Simulation summary

tetragonal In₇P₂As₂Sb₃ (I4̄m2), sulfur substitutional on antimony (site 1 of 2), substituted fraction x = 1/6
functional: vdW-DF2
substitution energy E_sub: -0.74 eV

orthorhombic CrZrTaC₃ (Imm2)
functional: MACE-MPA-0 (machine-learned potential)
softest optical mode frequency at q = 0 (negative if unstable): 70.66 cm⁻¹

rhombohedral Ti₂NbTa₂C₅ (R3̄m), hafnium substitutional on titanium, substituted fraction x = 1/8
functional: PBEsol
substitution energy E_sub: 0.05 eV

orthorhombic Zr₂Pt₃Si₄ (Cmce), (110) slab, 5.1 Å slab
functional: r2SCAN
density of electronic states g(E) within roughly 0.2 eV on either side of the Fermi level: 0.385 states/eV per atom

monoclinic IrPd₃Ni₄Si₈ (Cm), neutral nickel vacancy (site 2 of 3), 32-atom supercell, referenced to the pure elements
functional: vdW-DF-C09
remark: doubtful: it includes the strain energy of another functional's geometry
formation energy E_f: 2.06 eV

monoclinic OsHCl₆ (C2/m), iridium substitutional on osmium, substituted fraction x = 1/4
functional: LDA
total spin moment m_s of the cell: 1 Bohr magnetons
maximum local spin moment: 1.488 Bohr magnetons

rhombohedral zirconium disulphide (ZrS₂) (R3̄m), two-dimensional structure, 1-layer slab
functional: HSE06+D3
cleavage energy E_cl: 0.22 J m-2

hexagonal AgAuAl₂O₄ (P6̄m2)
functional: SevenNet-l3i5 (machine-learned potential)
Voigt–Reuss–Hill shear modulus: 56.45 GPa
aggregate Young's modulus Y (VRH): 151.6 GPa
second-order elastic constant C11: 271.5 GPa
second-order elastic constant C12: 97.57 GPa
second-order elastic constant C13: 80.41 GPa
second-order elastic constant C33: 398.6 GPa